Crystal  Space group  Case  Method  Remark  Result
TiV3Ru4  P4/mmm  -  optB88-vdW  -  computed band gap 0.00 eV
Sn5S2Te3  C2/m  on the lattice of Ge5S2Te3  r²SCAN  -  mean distance to the nearest neighbour 2.902 Å; mean distance from the Sn site to its first shell of neighbours 2.959 Å
monoclinic ordered AuAlSe1.5Te0.5  No. 5  -  DD-r²SCANH  -  computed smallest direct gap 2.097 eV
TaNbZn2  P4/mmm  -  r²SCAN  doubtful  mean Fermi velocity 6.218 10⁵ m/s
cubic RbCaIrH6  No. 216  -  MACE-MPA-0 (machine-learned potential)  -  volume 13.0 Å³/atom
AlIn3P2AsSb  P1  +2% uniaxial strain along [010]  GGA-PBEsol  -  energy relative to the unstrained cell 1.849 meV/atom; uniaxial stress, positive in tension 1.135 GPa
orthorhombic Sn2F3Cl  No. 63  -  r²SCAN+SOC  -  mean electron mass 0.57 m_e
rhombohedral ordered K0.5Na0.5PbBr3  No. 146  -  PET-OMat-S+D3(BJ) (machine-learned potential)  -  shear modulus (Hill average) 4.93 GPa; Young's modulus (Hill average) 13.68 GPa; elastic constant C11 28.40 GPa; elastic constant C12 18.35 GPa; elastic constant C13 17.54 GPa; elastic constant C33 21.79 GPa
YScCu2Ga2  P-3m1  -  HSEsol  -  elastic constant C33 166.0 GPa; elastic constant C44 53.69 GPa; Poisson's ratio (Hill average) 0.217; longitudinal speed of sound in a polycrystal 5.444 km/s; transverse speed of sound in a polycrystal 3.273 km/s; elastic Debye temperature 414.9 K
trigonal NaPdO6Br  No. 149  -  LDA  -  energy of formation -0.60 eV/atom
orthorhombic zinc metatitanate  No. 36  -  PBEsol+U  -  hole mass (harmonic mean over directions) 1.919 m_e
Ag8TeF6  R-3  -  GGA-PBEsol  -  density of states within about 0.4 eV of the Fermi level 0.154 states/eV per atom; shear modulus (Hill average) 12.56 GPa; Young's modulus (Hill average) 35.08 GPa; elastic constant C11 60.99 GPa; elastic constant C12 41.39 GPa; elastic constant C13 67.87 GPa
tetragonal PbGe3  No. 115  -  r²SCAN  without LO-TO splitting  top optical phonon 242 cm-1
double perovskite Ba2YSbO6  -  -  GGA-PBEsol  without LO-TO splitting  top optical phonon 750 cm-1
triclinic BaPtS6  No. 2  -  MS2  -  computed band gap 1.84 eV
PtRhAl2  I-4m2  -  HSE06  -  computed band gap 0.00 eV